Computed values

Calculations on an H atom (of a hydroxyl; nearest O at 0.983 and 1.90 Å; its O has Ga at 1.85 Å (which has 4 O), In at 2.22 Å (5 O)) at interstitial H (charge -1; as a hydroxyl; nearest metals Ga at 2.3 Å, In at 2.6 Å, Zn at 3.0 Å, Ga at 3.1 Å and In at 3.1 Å) in low-density a-InGaZnO₄ (ρ = 4.75 g/cm³) with LAK on r²SCAN geometries (remark: such values missed their lab check, which had only other elements; a learned potential made the glass; metals trap two of the electrons, and in HSE06 such forms are almost never as stable as charge +1) yield a quadrupole coupling C_Q of ²H of 0.239 MHz and a field-gradient asymmetry η of 0.11.